{"formula": "tetragonal Ga2GeS", "sg": "I-42d", "xc": "an optimally tuned hybrid (PBE-based, with a spin-orbit correction)", "calculated lowest direct band gap minus fundamental band gap from the optimally tuned hybrid [eV]": 0.00}